r2SCAN predicts that a single O vacancy at a mixed ⟨c+a⟩ TD in ZnO (P6<sub>3</sub>mc) (slip vector 1/3⟨11-23⟩, slip plane (1-100), line sense [0001], minimum-energy core found, single defect in a cell 10.4 Å long along the line) has a distance from the dislocation core center to the most stable site, q = +2 of 3.1 Å and a Voronoi excess volume, before segregation, of its most favourable core site at charge +2 of -0.3 %. r2SCAN gives the C vacancy at the perfect screw dislocation in SiC (F-43m) (Burgers vector 1/2⟨110⟩, line along ⟨110⟩, core structure: glide set, reconstructed with a double period, one defect per 12.3 Å of line) a distance from the dislocation core center to the most stable site, q = +2 of 0.6 Å and a Voronoi excess volume, before segregation, of its most favourable core site at charge +2 of -5.6 %. PBEsol predicts that Y on Ir's site at the 1/2⟨110⟩ 60° dislocation in Ir (Fm-3m) (Burgers vector 1/2⟨110⟩, line along ⟨110⟩, glide plane (111), one defect per 8.1 Å of line) has a separation between the most favourable binding site and the centre of the dislocation core of 3.6 Å.